DFT results

With LC-ωPBE-D3(BJ)/SMD//B3LYP-D4, we obtain for Ta–O bond cleavage in TaO(OH)₂-OTaO(OH)₂ (Ta₂O₅ cluster model) by HO₂⁻ in aqueous solution with the anion's O–O bond left intact (3 added explicit waters, c(etchant) = 1 mol/L, via initial addition of the new group to the metal) (remark: this method missed its lab check; no saddle was found, so a constrained structure stands in for it; includes the metal's uptake of water; the metal may hold too few waters; forms with a further bridge, which can be much lower, were left out) a ΔG(TS5, Ta-O breaking) at 25 °C relative to separated reactants of -105.0 kJ/mol.

Calculations on the cleavage of the Si–O bond by aqueous OH⁻ in the Si(OSiH₃)F₂-OSiH₃ cluster model of SiO₂ (6 extra explicit H2O, [etchant] = 1 M, associative pathway) with PBE0-D3(BJ)/SMD//B3LYP-D4 (remark: this method missed its lab check; in ωB97M-V/SMD it lies below a neighboring minimum, so is no barrier from that side) yield a ΔG(TS5, Si-O breaking) at 25 °C relative to separated reactants of 17.1 kJ/mol.